Formula & Symmetry & Method & Volume [Å^3/atom] \\
\hline
monoclinic Tl2PmSmSe4 & P2/m & r²SCAN+rVV10 & 29.8 \\